DFT results

orthorhombic Cu5Cd2O8 [Immm] by r2SCAN meta-GGA -> net magnetic moment μ 0.16 μB/atom
Ba2SiP4 [I-42d] by HSE06 hybrid DFT -> calculated minimum direct band gap 1.93 eV